Simulation summary

c-BN, $\mathrm{Mg_{B}}$–$\mathrm{Be_{B}}$ complex, charge -1, spin 1/2, about Cs symmetry, nucleus: Mg with 4 N at 1.82 to 1.85 Å, part of the defect, 1.85 Å from the atom with the most spin by r2SCAN on HSE06 geometries => ²⁵Mg nuclear quadrupole coupling constant 12.0 MHz, ∫(ρ↑ − ρ↓) dV over the atom's Voronoi cell 0.030 electrons
C [Fd-3m], B on C's site next to B on C's site, charge -1, spin 1/2, about D3d symmetry, nucleus: C with 4 C at 1.54 to 1.55 Å, 2.85 Å from the atom with the most spin, mean of 6 alike by r2SCAN on HSE06 geometries (remark: in a test radical the isotropic part was over 25% off the all-electron value) => isotropic ¹³C hyperfine coupling constant -2.22 MHz, ¹³C anisotropic hyperfine parameter b (A∥ = a + 2b) 0.34 MHz
aqueous conversion of [CeCl2(OH)(H2O)4]⁺ (pentagonal bipyramidal, singlet) to [CeCl2(OH)(H2O)5]⁺ (dodecahedral, singlet), balanced with H2O(l) by LC-ωPBE-D3(BJ)/SMD//B3LYP-D4 with no outer waters (remark: not checked against measurements) => standard Gibbs free energy change at 25 °C 15.7 kJ/mol
Rh(cod)Cp adsorbed on Rh(100), cod: 1,5-cyclooctadiene by r2SCAN+rVV10//rev-vdW-DF2 (remark: the same calculation in rev-vdW-DF2 missed its lab check on binding energies) => G$_{ads}$ (harmonic), 10 Pa, 200 °C -1.09 eV, G$_{ads}$ (harmonic), 10 Pa, 300 °C -0.82 eV, G$_{ads}$ (harmonic), 10 Pa, 400 °C -0.55 eV
hydroxylated α-Al2O3(0001), with 15.3 bridging OH per nm², band of the O-H stretch of hydrogen-bonded OH bonded to two Al (2 modes per cell) at the reacting site after the step O-SiMe3* + TiCl4 → O-TiCl3* + SiMe3Cl (earlier: SiMe3(NMe2) binds at O-H and loses NMe2 as HNMe2), 1.4 nm² cell by r2SCAN+rVV10 (remark: not checked against measurements; the product may have lower forms) => IR intensity per cell with the field normal to the surface 78 km/mol
In diffusion along the coincidence interface between Cu (111) and Ru (0001), 13:12 coincidence cell, rotation angle 16.1°, Ru strained by -2.7% and -2.7% by PBEsol (remark: the same calculation in r2SCAN missed its lab check; an idealized interface) => E$_{seg}$ relative to the most stable bulk Cu site (negative = bound) -0.30 eV
electron-induced cleavage of a free Mn(CF3)(CO)4 molecule into neutral Mn(CO)4, the CF3⁺ fragment ion and 2 outgoing electrons by r2SCAN-D4//ωB97X-D3(BJ) (remark: not checked against measurements; a ground state's spin is unsure) => thermochemical threshold at 0 K 11.71 eV
Co [P6$_{3}$/mmc], O atoms randomly occupying interstitial sites, concentration of 3.1 per 100 lattice sites, magnetic moments initialized parallel, no lattice vibrations, isotropic average, spin-up and spin-down channels conducting in parallel by PBEsol + Kubo-Greenwood (remark: not checked against measurements; spin mixing could raise it; functionals differ widely on it) => residual resistivity ρ$_{0}$ 37.6 micro-ohm cm, residual resistivity per unit defect concentration 12 μΩ cm per % of sites
single added water, H₂O or 2OH, in amorphous In–Zn–O (In:Zn = 1:3 at.), at a site beside a void where it rests at charge 0 as two hydroxyls, with O bonded to Zn at 2.00 Å, In at 2.14 Å, Zn at 2.15 Å, and O bonded to Zn at 1.94 Å, Zn at 2.02 Å, Zn at 2.10 Å by DD-PBE0 (remark: a learned potential made the glass; not checked against measurements, and a related check on crystals missed; one site in one model; includes a lasting rearrangement of the glass) => energy of two hydroxyls relative to the intact molecule -0.46 eV
perovskite SrHfO3 with 1 Zn for Hf and 2 Ta for Hf in 8 formula units, lowest arrangement found, stress-free, space group P-1, pseudocubic axes a ≤ b ≤ c by PBEsol on r2SCAN+rVV10 geometries (remark: not checked against measurements) => average a-axis dynamical effective charge of strontium 2.54 e, avg. Sr Born effective charge (BEC, bb component) 2.51 e, average Born effective charge of Sr along the c axis 2.55 e, average a-axis dynamical effective charge of zinc 2.65 e, avg. Zn Born effective charge (BEC, bb component) 2.85 e, average Born effective charge of Zn along the c axis 2.84 e
gaseous ZrF, name: zirconium monofluoride by binary-encounter-Bethe (BEB) theory on G0W0 levels//ωB97X-D3(BJ) (remark: not checked against measurements; a ground state's spin is unsure) => maximum total ionisation cross section by electron impact 7.52 Å², electron energy at the ionization cross section maximum 56 eV
Ti$_{2}$CN [I4$_{1}$/amd], $\mathrm{Ta_{i}}$ defect, alloy with ordered site occupancies by optB86b-vdW on r2SCAN geometries (remark: not checked against measurements; it pushes an atom of Ti off its site) => solution energy of Ta relative to bulk Ta 8.74 eV
Cl loss from Si$_{2}$Cl$_{6}$* to give SiCl$_{2}$SiCl$_{3}$* and Cl* on the Si-terminated (111) facet of NiSi$_{2}$ already carrying 15.6 Si adatoms per nm², A = 1.15 nm² by RPBE//rev-vdW-DF2 (remark: the reactant is unbound in this method, so this means little) => activation barrier relative to the adsorbed reactant 1.08 eV
amorphous mixed oxide of indium, gallium and zinc in the atomic proportions 4:1:1, O atom (bonded to 2 In, 1 Ga and 1 Zn; 3.99 Å from the defect) at interstitial H (charge -1; as a hydroxyl; nearest metals Zn at 2.5 Å, In at 2.5 Å, In at 2.7 Å, In at 2.8 Å and In at 3.0 Å) by r2SCAN (remark: such values missed their lab check; a learned potential made the glass; metals trap two of the electrons, and in HSE06 such forms are almost never as stable as charge +1; includes a lasting rearrangement of the glass) => nuclear quadrupole coupling constant C_Q of ¹⁷O -2.35 MHz, quadrupole asymmetry parameter η 0.34
amorphous In2O3, O atom (bonded to 3 In; 3.42 Å from the defect) at interstitial H (charge +1; as a hydroxyl; nearest metals In at 2.6 Å, In at 2.7 Å, In at 2.8 Å, In at 2.9 Å and In at 2.9 Å) by r2SCAN (remark: not checked against measurements; a learned potential made the glass; without the cell's charged background, about 0.2 eV higher per unit of positive charge; with the core hole its sign may differ) => initial-state oxygen 1s core-electron binding energy minus its mean value in the film without defects 0.05 eV, O 1s binding energy shift in the initial-state approximation, relative to the same atom without the defect 0.25 eV
monoclinic HfO2 [P21/c], Lu on Hf's site next to W on Hf's site, in its lowest form at each charge by DD-r2SCAN (remark: not checked against measurements) => (+1/0) defect level above the top of the valence band 3.39 eV, dε(+1/0)/dP, referenced to the VBM 13 meV/GPa, d(E$_{C}$ − E$_{T}$)/dp, +1/0 level -5 meV/GPa
bare Ta(110), ordered monolayer of the carboxylic acid C8H8O2 (R-COOH → RCOO* + ½ H2, R = benzyl), 3.72 molecules per nm², 2 per cell by optB88-vdW on rev-vdW-DF2 geometries (remark: this kind of calculation missed its lab check; such changes were mostly too negative; noisy by about 0.05 eV; a carboxylate has bent over, and binds through its carbon too) => work-function modification Δϕ due to the coating -1.07 eV
wurtzite AlN [P6$_{3}$mc], $\mathrm{Ga_{Al}}$–$\mathrm{C_{N}}$ complex, charge +1, spin 1, about C1 symmetry, nucleus: Al with 3 N at 1.85 to 1.89 Å and 1 C at 1.98 Å, 1.98 Å from the atom with the most spin by DD-PBE0 on HSE06 geometries (remark: the isotropic part lacks core polarization) => isotropic component of the aluminum-27 hyperfine interaction -18.8 MHz, ²⁷Al dipolar hyperfine coupling b (A$_{∥}$ = a$_{iso}$ + 2b) 2.28 MHz
the reaction CH3CH2I* → C2H5* + I* on Ru(0001) precovered with 1.9 (MeCp) per nm², 1.59 nm² cell by harmonic transition-state theory on r2SCAN+rVV10//rev-vdW-DF2 (remark: the same calculation in rev-vdW-DF2 missed its lab check on clean surfaces' barriers; any barrier to entering the layer is left out; further bonds break past the saddle) => log10 γ (reaction probability per gas-phase collision with the surface, no blocking by the layer, 300 °C) 0.0
HfN [Fm-3m], interstitial Os by PBEsol on r2SCAN geometries (remark: not checked against measurements; it pushes an atom of N off its site) => solution energy of Os relative to bulk Os 10.88 eV
H-terminated Ge(100)-(2×1) (one H per dimer atom), etch step (*Ge)2(*GeH)GeH + HF(g) → (*Ge)2GeHF + *GeH2 (HF breaking the Ge-Ge dimer bond), in-plane cell area of 1.28 nm² by HSE06-D3(BJ)//r2SCAN+rVV10 (remark: r2SCAN+rVV10 missed its lab check on barriers) => energy barrier from the adsorbed reactants to the transition state 1.50 eV
inward diffusion of F at the Si-terminated ZrSi2(021) surface, axes c < a < b, the most weakly bound atom of an adsorbed layer of 9.8 F atoms/nm² (6 per cell), with the others left on the surface, from its most stable site up to 2.58 Å deep to that 2.58 to 5.16 Å deep by r2SCAN+rVV10 + harmonic transition-state theory on rescaled rev-vdW-DF2 geometries and vibrations (remark: not checked against measurements; metastable, as a structure with a displaced host atom lies lower; the saddle leads to a state with another adatom moved) => log₁₀[k(200 °C)/s⁻¹] 4.4, log₁₀[k(300 °C)/s⁻¹] 5.9, log₁₀[k(400 °C)/s⁻¹] 7.0
α-cristobalite SiO2(101) with 4.9 single silanols per nm², band of the C-C stretch of CH bonded to two C and Hf (mixed with the bend of CH bonded to two C and Hf; the higher in wavenumber of 2 such; 4 modes per cell) at the reacting site after the step O-H* + HfCp2Cl2 → O-Hf(C5H5)2Cl* + HCl, 1.6 nm² cell by r2SCAN+rVV10 (remark: not checked against measurements; the product may have lower forms) => IR intensity per cell with the field normal to the surface 1.4 km/mol
titanium nitride (TiN) [Fm$\bar{3}$m], type A step edge (close-packed, square-microfaceted) on the titanium-terminated (111) face, single-height step on vicinal (223) with 12.0 Å wide terraces, no reconstruction, PBEsol lowest-energy edge at midpoint chemical potentials, minimum coordination number 3 at N, 1.3 extra N atoms per repeat unit with respect to the bulk and terraces by RPBE on rescaled PBEsol geometries (remark: such dipoles came out smaller than the few measured ones) => electric dipole moment of one repeat length of step (positive for work function change ΔΦ < 0) 0.333 D
thermal ALD of Cu on Cu(111) from Cu(P(CH3)3)Cp, then O2, then NH3, doses: 10 Pa for 2 s then 100 Pa for 10 s then 100 Pa for 10 s, with 5 s purges by a mean-field microkinetic model on optB88-vdW//rev-vdW-DF2 (worse than guessing on published processes) (remark: this model missed its lab check; the precursor already loosens a ligand as it lands; the model has no sink for the precursor's carbon, so any that stays limits growth; no sign that the precursor is stable; saturation is unsure, as dense layers rebuild the surface) => upper edge of the ALD window within the scanned range of 50 to 400 °C 400 °C
O-substituted 3C-SiC (F-43m) at a doping level of 1.5×10²¹ atoms/cm³ (3.12% of Si lattice positions), non-SOC calculation, ordered array of charge-neutral dopants, local symmetry C$_{2v}$, undoped lattice constants from r2SCAN by r2SCAN (remark: not checked against measurements; one dopant per cell can't show mixed charge states) => number of free carriers each dopant contributes to the host bands 0.00
product-side complex in the gas-phase protolytic ligand exchange Rh(CH$_{2}$CHCH$_{2}$)(CO)$_{2}$ + PH$_{3}$ → Rh(PH$_{2}$)(CO)$_{2}$ + CH$_{3}$CHCH$_{2}$, in the singlet electronic state by ωB97X-D3(BJ) => H–C distance (bond formed in the reaction) 1.10 Å, hydrogen-carbon bond order from Mayer analysis for the bond that the reaction forms 0.96
Al$_{7}$BN$_{8}$ [Cm], $\mathrm{Mo_{i}}$ defect, atomically ordered alloy, growth limit most favourable to defect formation, molybdenum chemical potential of 0 eV measured from the element by r2SCAN with HSE06 band edges (remark: a lower state may be missing; an unsure finite-size correction; not checked against measurements) => E$_{f}$(q = +6, E$_{F}$ = E$_{VBM}$) -2.64 eV, E$_{f}$(q = +5, E$_{F}$ = E$_{VBM}$) -3.21 eV, E$_{f}$(q = +4, E$_{F}$ = E$_{VBM}$) -2.10 eV, E$_{f}$(q = +3, E$_{F}$ = E$_{VBM}$) -1.01 eV
Pt(MeCp)Me3 adsorbed on hydroxylated wurtzite ZnO(0001), with 5.6 bridging OH per nm², coverage 0.92 per nm², intact by rev-vdW-DF2//r2SCAN+rVV10 (remark: not checked against measurements; partly dissociated, with a bond stretched by over 18%; the slab has an unscreened polarization field; a bond of the surface opens) => adsorption energy (negative if bound) -1.09 eV
wurtzite GaN [P6$_{3}$mc], $\mathrm{Ni_{Ga}}$ defect, orientation-averaged, defect charge -1, spin moment 2 μ$_{B}$, concentration 1·10²⁰ cm⁻³, neglecting scattering by free electrons and holes by HSE06 (partly with r2SCAN force constants) + T-matrix and Boltzmann transport (remark: the same calculation in r2SCAN missed its lab check on dopants that give free carriers; the defect's scattering is probably a little low; leaves out scattering by the defect's spin or reorientation; from a small supercell, whose images affect the defect strongly) => relative lowering of the 300 K lattice thermal conductivity 46 %, thermal resistivity increment ΔW (300 K) 3.5 m K/kW
polar orthorhombic (Pca21) HfO2 with Y on 12.5% of the cation sites and W on 6.25% of the cation sites, stress-free, one quasi-random Hf26Y4W2O64 cell by HSE06 on r2SCAN+rVV10 geometries (remark: not checked against measurements) => computed E$_{g}$ (counting any defect levels) 3.75 eV
amorphous InGaZnO4, Ga atom (neighbours O at 1.84, 1.85 and 1.89 Å; nearest metal Zn at 2.90 Å; 1.97 Å from the defect) with the most spin in its sphere at an O vacancy holding one H (charge 0; as H on metal; the missing O was bonded to 1 In, 1 Ga and 2 Zn; nearest metals Ga at 2.0 Å, Zn at 2.2 Å, In at 2.3 Å, Zn at 2.4 Å and In at 3.5 Å) by HSE06 on r2SCAN geometries (remark: not checked against measurements; a learned potential made the glass; it may ionize in a larger cell; this method's Ga and In couplings were 30 to 70% too small in two measured radicals; the isotropic part lacks core polarization; this form is never the stable one in HSE06) => isotropic hyperfine parameter for ⁶⁹Ga 3431 MHz, ⁶⁹Ga hyperfine tensor principal component with the smallest absolute value 3356 MHz, principal ⁶⁹Ga HFCC (middle in magnitude) 3356 MHz, largest-magnitude principal value of the ⁶⁹Ga hyperfine tensor 3580 MHz